First-principles data

With DFT-PBE, we obtain for Pd3AgCuIn (P-6m2) (at 2.5 GPa) a computed band gap of 0.00 eV.

With DFT-PBE, we obtain for RbAuBr3 (C2/m) a lattice constant a of 12.93 Å, a lattice constant b of 7.494 Å, a lattice constant c of 8.497 Å, a density of 4.745 g/cm³, a mean distance to the nearest neighbour of 2.700 Å and a β of the conventional cell of 117.4 °.

With GW (G0W0 from PBEsol), we obtain for PbGeO2 (P4mm) a computed smallest direct gap of 2.210 eV.

With PET-OMat-S (machine-learned potential), we obtain for Nb2VN3 (Immm) a volume of 10.4 Å³/atom.

With MACE-MPA-0 (machine-learned potential), we obtain for KLiTa2S6 (R3) a volume of 22.0 Å³/atom.

Calculations on MgIn2HfO6 (P-3m1) with HSE03 yield a computed smallest direct gap of 2.663 eV.

Calculations on CaNbAsO6 (P312) with MACE-MPA-0 (machine-learned potential) yield a volume of 13.0 Å³/atom.

With DFT-PBE, we obtain for SnF2 (P42/mnm) (remark: doubtful) an energy relative to the P41212 structure of 79.96 meV/atom.